crystal, case, functional, long-time d-shell moment in the paramagnet (maximum over sites) [Bohr magnetons], maximum short-time (τ = 0) d-shell moment [Bohr magnetons]
M-type yttrium tantalate, "Pd incorporated on the Y sublattice (Pd_{Y}), 1 of 4 replaced", PBEsol+DMFT, 0.799, 1.203